Simulation summary

Pd_i in amorphous Ni50Ta50, optimized from starting points in the largest free-volume pockets, avg. over sites / PBEsol on r²SCAN geometries (remark: not checked against measurements; a learned potential made the glass) / solution energy (against bulk Pd): 0.15 eV / solution energy at the easiest hop's saddle (against bulk Pd): 1.94 eV
Mo3Si (Pm-3n), P bound to the Mo vacancy, P coordinated by 6 Mo and 3 Si, vacancy formation energy included, P from PH3 releasing H2, removed Mo referenced to elemental Mo / r²SCAN+rVV10 on rescaled r²SCAN geometries (remark: not checked against measurements) / solution energy (without zero-point energy): 1.22 eV / solution energy (with zero-point energy from r2SCAN): 1.03 eV
RhSi (Pnma), silver substitutional on silicon (AgSi) / PBEsol on r²SCAN geometries (remark: not checked against measurements) / solution energy (against bulk Ag and bulk Si): 3.48 eV
TiB2 (P6/mmm), beryllium substitutional on boron (BeB), element-rich limits at μi = μi(pure element) or where a vacancy formation energy reaches zero, other compounds neglected / optB86b-vdW on r²SCAN geometries (remark: not checked against measurements; may not be converged with the cell's size) / solution energy (Ti-rich, Be from bulk Be): -0.33 eV / solution energy (B-rich, Be from bulk Be): 1.32 eV
La_i in amorphous MgAl2O4, net charge +1, Fermi energy at midgap, cell average over ground-state sites / HSE06 on r²SCAN geometries (remark: not checked against measurements; a learned potential made the glass; charge or spin leaves the guest in some cells) / solution energy (against a free La atom): -4.76 eV
VN (P-6m2), hafnium substitutional on vanadium (Hf_V), element-rich limits at μi = μi(pure element) or where a vacancy formation energy reaches zero, other compounds neglected / PBEsol on r²SCAN geometries (remark: not checked against measurements) / solution energy (V-rich, Hf from bulk Hf): 1.08 eV / solution energy (N-rich, Hf from bulk Hf): -1.67 eV
Na2Si2O5 with an amorphous structure, one H2O molecule, most stable site in a single supercell, center 0.79 Å from the nearest unperturbed host atom, shortest guest–host distance d(H–O) = 1.51 Å / rev-vdW-DF2 on r²SCAN+rVV10 geometries (remark: not checked against measurements; a learned potential made the glass; bonds of the glass change; for the intact gas, which may also react with the glass) / solution energy (from the free gas, negative if bound): -0.90 eV
CoSi (P213), boron at an interstitial site (B_i), B in its ground-state site, adjacent to 3 Si and 4 Co, alpha-rhombohedral boron as the reference state / RPBE on rescaled r²SCAN geometries (remark: not checked against measurements) / solution energy (without zero-point energy): 2.64 eV
SnO2 with an amorphous structure, one Kr atom, most stable site in a single supercell, center 1.86 Å from the nearest unperturbed host atom, shortest guest–host distance d(Kr–O) = 2.63 Å / r²SCAN on r²SCAN+rVV10 geometries (remark: not checked against measurements; a learned potential made the glass) / solution energy (from the free gas, negative if bound): 3.49 eV
Ti2AlC (P63/mmc), V on Ti's site / PBEsol on r²SCAN geometries (remark: not checked against measurements) / solution energy (against bulk V and bulk Ti): 0.37 eV
Nb4N3 (I4/mmm), nickel substitutional on nitrogen (NiN), most favorable crystallographically distinct site, rich conditions limited only by the pure elements or spontaneous vacancies, no other intermetallics or compounds included / DFT (r2SCAN) (remark: not checked against measurements) / solution energy (Nb-rich, Ni from bulk Ni): 2.49 eV / solution energy (N-rich, Ni from bulk Ni): 4.67 eV
WSi2 (I4/mmm), interstitial N, most stable site, N next to 2 Si and 2 W, N taken from NH3 with release of H2 / RPBE on rescaled r²SCAN geometries (remark: not checked against measurements) / solution energy (without zero-point energy): 4.06 eV / solution energy (with zero-point energy from r2SCAN): 3.68 eV
an extra Ni atom in amorphous Zn2SiO4, charge +1, Fermi level at mid-gap, mean over cells' lowest sites / HSE06 on r²SCAN geometries (remark: not checked against measurements; a learned potential made the glass) / solution energy (against a free Ni atom): -3.61 eV
TaN (P-6m2), tin substitutional on tantalum (SnTa), element-rich limits at μi = μi(pure element) or where a vacancy formation energy reaches zero, other compounds neglected / optB86b-vdW on r²SCAN geometries (remark: not checked against measurements) / solution energy (Ta-rich, Sn from bulk Sn): 5.16 eV / solution energy (N-rich, Sn from bulk Sn): 2.50 eV
Sc2O3 with an amorphous structure, one H2 molecule, most stable site in a single supercell, center 2.25 Å from the nearest unperturbed host atom, shortest guest–host distance d(H–O) = 2.06 Å / r²SCAN on r²SCAN+rVV10 geometries (remark: not checked against measurements; a learned potential made the glass; for the intact gas, which may also react with the glass) / solution energy (from the free gas, negative if bound): 0.23 eV
W2C (P-31m), tin substitutional on tungsten (SnW), element-rich limits at μi = μi(pure element) or where a vacancy formation energy reaches zero, other compounds neglected / PBEsol on r²SCAN geometries (remark: not checked against measurements) / solution energy (W-rich, Sn from bulk Sn): 3.35 eV / solution energy (C-rich, Sn from bulk Sn): 3.25 eV